First-principles data

- the aqueous cleavage of the Si-N bond of Si(NH2)2F-NHSiH3 (a cluster model of silicon nitride) by water (helped by H2PO4⁻), 3 further explicit waters, etchant at 1 mol/L, associative path: ωB97M-V/SMD//B3LYP-D4 (remark: this method missed its lab check) Gibbs energy of the eighth transition state relative to the separated reactants (Si-N breaks, 25 °C) -24.7 kJ/mol, Gibbs energy of the product complex relative to the separated reactants (25 °C) -66.2 kJ/mol
- dissociative attachment process e + SbFBr → F + SbBr⁻ in the gas phase: B2GP-PLYP-D3(BJ)//ωB97X-D3(BJ) (remark: not checked against measurements) thermochemical threshold energy at 0 K 2.75 eV
- H/Si₀.₅Ge₀.₅(100)-(2×1) (one H per dimer atom) + 6.5 O(ads) per nm², lateral cell area of 1.23 nm²: r²SCAN+rVV10 (remark: a rebuilt layer, which a real surface needn't reach; one random arrangement of the alloy) mean Bader charge (added O bonded to 2 Si) -1.69 e, mean O-Si bond length (added O bonded to 2 Si) 1.633 Å
- monoclinic hafnium(IV) oxide, K in an interstitial position: DD-RSH-CAM (remark: the carriers may be the host's own; a lower state may be missing; this method missed its lab check) transition level above valence band (+1/0) 6.04 eV, transition level below conduction band (+1/0) 0.74 eV
- extra Ga atom in organosilicate glass (SiCOH) with one methyl group to each Si, for q = +2, averaged over cells with only the lowest-energy site of each counted: DFT (r2SCAN) (remark: this method missed its lab check; the glass is a bond-switching model) distance from Ga to its nearest atom 2.00 Å
- gas-phase reaction PbCl2 → PbCl + Cl: PBE0-D3(BJ) Pb-Cl distance to the leaving ligand in the reactant 2.454 Å, total Wiberg-Mayer bond order to the leaving ligand 0.92, relaxed force constant of the bond that breaks 175 N/m, Bader charge on the leaving ligand in the reactant -0.58 e, electronic dissociation energy to unrelaxed fragments 385 kJ/mol
- Ir(EtCp)(cod) adsorbed on Al/Ir-terminated IrAl(110), cod: 1,5-cyclooctadiene: detailed balance with unit sticking on rev-vdW-DF2 (remark: this method missed its lab check on binding energies) log10 of the desorption rate constant in s⁻¹ (200 °C) 7.9, log10 of the desorption rate constant in s⁻¹ (300 °C) 9.6, log10 of the desorption rate constant in s⁻¹ (400 °C) 10.8
- HCOOH* → HCO* + OH* on Ir(111) precovered with 11.6 F atoms/nm², simulation cell of 1.03 nm² in the surface plane: RPBE//rev-vdW-DF2 activation barrier from the adsorbed reactant 1.04 eV, reverse activation barrier from the separately adsorbed products 0.41 eV, energy of the transition state less that on the clean surface, both relative to the gas -0.39 eV
- one Nb atom on free-standing monolayer GaS with one S vacancy in the upper face, where it lands from above, in a periodic sheet of 63 atoms: HSE06+rVV10 on r²SCAN+rVV10 geometries highest filled level relative to the vacuum (on the atom's side) -5.69 eV, lowest empty level relative to the vacuum (on the atom's side) -3.69 eV
- (110) MgF₂, ligand transfer F* + Si(CH3)4 → CH3* + SiF(CH3)3, which hands CH3 to a top Mg atom (originally bonded to 5 F), lateral cell area of 1.58 nm²: ωB97M-V//r²SCAN+rVV10 (remark: not checked against measurements; the ligand ends on another atom) reaction energy (from the separated reactants to the separated products) 1.34 eV, desorption energy of the gaseous product 0.45 eV
- α-cristobalite SiO2(101) with 4.9 single silanols per nm², O atom (in C3H10HfNO2; bonded to H and Hf; accepting an H bond from O; one of 2 alike) of the adsorbed product of the step O-Hf(NEtMe)2(OH)* + H2O → O-Hf(NEtMe)(OH)2* + HNEtMe (earlier: Hf(NEtMe)4 binds at O-H and loses NEtMe as HNEtMe, then H2O replaces the grafted group's NEtMe with OH, releasing HNEtMe), coverage 0.61 per nm²: PBEsol ΔSCF on r²SCAN+rVV10 geometries (remark: not checked against measurements; the product may have lower forms) core-level O 1s binding-energy shift (relative to O bonded to 2 H in gaseous H2O) -2.22 eV
- one Fe atom on free-standing monolayer 1T-PtS2 with two S vacancies, one in each face and as close as they can be, where it lands, in a periodic sheet of 46 atoms: HSE06+rVV10 on r²SCAN+rVV10 geometries highest filled level relative to the vacuum (on the atom's side) -5.81 eV, lowest empty level relative to the vacuum (on the atom's side) -4.81 eV